Simulation summary

With MACE-MPA-0 (machine-learned potential), we obtain for Co substituting for Mn in BaMnRhP2 in I-4m2 (1 in 5) a ΔE<sub>sub</sub> of 0.14 eV.

Calculations on a neutral Co-on-Ir antisite in Hf4IrCo3 in R-3m (32-atom cell) with r2SCAN meta-GGA yield an electronic density of states near the Fermi level (within about 0.4 eV) of 0.444 states/eV per atom, a spin polarisation of the electronic states near the Fermi level of 66.33 %, a net magnetic moment of the simulation cell (spin only) of 14.97 μB and a max. atomic spin moment m<sub>s</sub> of 1.541 μB.

Calculations on H<sub>6</sub>K<sub>2</sub>Mn in Fm-3m with SevenNet-0 (machine-learned potential) yield a Hill shear modulus of 6.10 GPa, an E<sub>Hill</sub> of 16.46 GPa, a C11 of 28.19 GPa, a C12 of 13.11 GPa, a C44 of 5.30 GPa and a Voigt-Reuss-Hill Poisson ratio ν<sub>VRH</sub> of 0.349.

Calculations on an ultrathin sheet of HIOPb in C2/m (1 layer) with HISS yield an IP of 6.46 eV.

Calculations on Fe<sub>4</sub>Ni(10-11) surface in R-3m (8.4 Å film) with DFT (PBEsol) yield a vacuum work function of 4.45 eV.

With PBEsol+SOC, we obtain for Br<sub>6</sub>CrCs<sub>2</sub>Li in P-3m1 a total magnetic moment per atom of 0.30 μB/atom.

With HSE06 hybrid DFT, we obtain for Cu substituting for Mg in MgGa2Se2Te2 in P1 (1 in 5) (remark: doubtful: it includes the strain energy of another functional's geometry) a ΔE<sub>sub</sub> of 2.62 eV.

Calculations on the (100) surface of Ga-III in I4/mmm (11.2 Å film) with HSE06 hybrid DFT yield a vacuum work function of 4.12 eV. In experiments on Ga (α-Ga, Cmce), the work function is 4.35 eV.

Calculations on Al<sub>3</sub>NbPd<sub>2</sub>(101) surface in P4/mmm (5.6 Å film) with DFT-LDA (remark: doubtful) yield an electronic density of states near the Fermi level (within about 0.2 eV) of 0.576 states/eV per atom.

With r2SCAN meta-GGA, we obtain for Ca<sub>2</sub>F<sub>8</sub>Rh(001) surface in C2/m (12.7 Å film) a surface energy per unit area of 0.51 J m⁻².

Calculations on SnPb5SeTeS4 in Pm with PET-OMat-S (machine-learned potential) yield a Hill shear modulus of 16.95 GPa, an E<sub>Hill</sub> of 43.45 GPa, a largest normal-mode wavenumber at the simulation cell's Brillouin-zone center of 208.6 1/cm, a formation energy referenced to the Pm phases of SnPb<sub>5</sub>SeTe<sub>5</sub> and SnPb<sub>5</sub>SeS<sub>5</sub> of 19.72 meV atom⁻¹, a Voigt-Reuss-Hill Poisson ratio ν<sub>VRH</sub> of 0.281 and a polycrystalline longitudinal sound velocity of 2.812 km/s.

With PET-MAD-S 1.6 (machine-learned potential), we obtain for Al<sub>2</sub>ScSi in I-4m2 a ΔH<sub>f</sub> of -0.40 eV per atom.